Calculated properties

compound  space group  case  method  remark  formation enthalpy [eV per atom]  experimental value
Al4RuIr5Ta2  I4/mmm  -  DFT-r2SCAN  -  -0.9  -
Zn5SeTe4  I-4  -  MACE-MPA-0 (machine-learned potential)  -  -0.5  -
WLiNaO4  I-4  -  RPA@r²SCAN  doubtful: it includes the strain energy of another functional's geometry  -2.2  -
HgZn2CdSe3Te  Cc  -  PET-OMat-S (machine-learned potential)  -  -0.5  -
GaLuF6  R-3  -  DFT-HSE06  -  -3.5  -
Ge2Sn2Se3Te  P4mm  -  PET-OMAD-S (machine-learned potential)  -  -0.3  -
SnU  P4/mmm  -  OFR2  doubtful: it relaxed to a cell whose proportions differ from the given one's by over 8%  0.1  -
Ag3ClI2  Imm2  -  DFT (LDA)  doubtful: it includes the strain energy of another functional's geometry  -0.4  -
Cu3SrBa2As3  R32  R32 ordering, 42% unlike pairs  optB88-vdW  doubtful: it includes the strain energy of another functional's geometry  -0.8  -
AlIn2N2As  P3m1  -  PET-OMAD-S (machine-learned potential)  -  -0.2  -
Au6PtIn  I4/mmm  -  r²SCAN+rVV10  doubtful: it includes the strain energy of another functional's geometry  -0.1  -
Mo2C  P-31m  -  DFT-PBEsol  -  -0.2  Mo2C (β, hexagonal, P63/mmc): formation enthalpy -46 kJ/mol (298 K)
FeZr3Se6  R-3  -  PET-OMat-S (machine-learned potential)  -  -1.2  -
LaMg2Sr  Fm-3m  -  WC  -  0.0  -
Pb2Sn2SeTe3  P3m1  -  vdW-DF-C09  doubtful: it includes the strain energy of another functional's geometry  -0.2  -
AgRu3Y2  R-3m  -  BEEF-vdW  -  -0.2  -
Zr2Au2C  R-3m  -  DFT-r2SCAN  -  -0.7  -
MoTiSeTe3  P-6m2  -  DFT-HSE06  doubtful: it includes the strain energy of another functional's geometry  -0.6  -
Be2GeSiSb4  I-4  -  DFT-r2SCAN  -  0.0  -
AlInPSb  R3m  -  OFR2  -  -0.2  -
In6AgCuNi4  P2/m  -  DFT-r2SCAN  -  -0.1  -
Zr6GeBi2  P-62m  P-62m order with 42% unlike pairs  DFT-r2SCAN  -  -0.5  -
BiPt4Ag4  I4/mmm  -  DFT-PBEsol  -  0.0  -
MoIr5  Cmmm  -  PET-OMat-S (machine-learned potential)  -  -0.2  -
Ni3Au2CoSi6  P4mm  -  DFT-HSE06  doubtful: it includes the strain energy of another functional's geometry  -0.1  -
CdPt2Sc  Fm-3m  -  DFT-PBEsol  -  -0.8  -
Ag3PtNb2  Pmm2  -  SCAN  doubtful: it includes the strain energy of another functional's geometry  0.0  -
Zn2PbMg2Te5  I-4m2  -  PET-MAD-S 1.6 (machine-learned potential)  -  -0.7  -
Pb2AlBiO6  I4/m  -  DFT-HSE06  -  -1.4  -
InCu6Ni  P-6m2  -  RPA@r²SCAN  -  0.0  -
NiGeO3  R32  -  DFT-HSE06  -  -1.6  -
NaHSe  C2/m  -  RPA@r²SCAN  doubtful: it includes the strain energy of another functional's geometry  -0.7  NaHSe (phase not stated): formation enthalpy -27.8 kcal/mol (298 K)